Simulation summary

crystal	space group	case	theory	remark	EA [eV]
trigonal K2Pb2Ge2O7	#147	(10-10) slab, 15.0-Å-thick slab	DFT-PBEsol	-	2.29
tetragonal GaAlSb2	#122	(110) slab, 17.4-Å-thick slab	BLYP	-	3.68
monoclinic Hg5S3Se2	#5	(100) slab, 9.5-Å-thick slab	HISS+SOC	-	4.43
monoclinic LaScNiS3	#11	(010) slab, 3.7-Å-thick slab	DFT (r2SCAN)	-	3.09
orthorhombic RbNbS3	#36	(010) slab, 18.2-Å-thick slab	hybrid DFT (HSE06)	-	4.59
tetragonal RuNbO4	#109	(110) slab, 4.8-Å-thick slab	DFT (r2SCAN)	-	6.22
SbSe2	-	S dopant on a Se site (S(Se)) (3-fold site) in a sheet, site fraction 1/48	DFT (r2SCAN)	-	3.93
monoclinic Ba2Ti3Se8	#12	(110) slab, 13.2-Å-thick slab	TASK	-	3.33
orthorhombic Pb2CdS3	#71	(001) slab, 12.1-Å-thick slab	DFT-PBEsol	-	3.47
monoclinic Ti2Se3	#11	(010) slab, 7.0-Å-thick slab	DFT (r2SCAN)	-	4.83
InGaBi2	I-42d	(110) surface, 6.9 Å film	hybrid DFT (HSE06)	-	4.02
orthorhombic LiCaAs	#62	(001) slab, 15.7-Å-thick slab	DFT (LDA)	-	2.09
cubic Rb2PdF6	#225	(111) slab, 4.9-Å-thick slab	DFT-PBEsol	-	4.40
rhombohedral MgPbS2	#166	(11-20) slab, 7.8-Å-thick slab	hybrid DFT (HSE06)	-	2.84
trigonal Sr2CN2F2	#164	(11-20) slab, 10.0-Å-thick slab	hybrid DFT (HSE06)	-	0.92
orthorhombic Rh2O3 (dirhodium trioxide)	#60	(010) slab, 10.3-Å-thick slab	HSE12	-	5.06
SrSn2Se3	Pmc21	(010) surface, 11.0 Å film	HISS	-	3.59
monoclinic SrCO3 (strontium carbonate)	#11	(010) slab, 7.6-Å-thick slab	DFT (LDA)	-	2.36
Si5C3	P3m1	(11-20) surface, 4.8 Å film	hybrid DFT (HSE06)	doubtful	4.48
orthorhombic SnGe3	#63	(001) slab, H-terminated 6.3 Å slab	DFT (r2SCAN)	-	3.38
In2GaP2As	Cm	(010) surface, 6.1 Å film	r²SCAN+D3(BJ)-ATM	-	4.55
BeHg4Te5	-	(010) slab, thickness ≈ 9 Å, indices referred to the ordered cell, S substituted for the outermost Te	HSE12	-	4.42
Sc2S3	C2/c	(010) surface, 5.4 Å film	hybrid DFT (HSE06)	-	3.32
monoclinic Sn3Se3S	#11	2D slab, layer count 1	r²SCAN+rVV10	-	4.61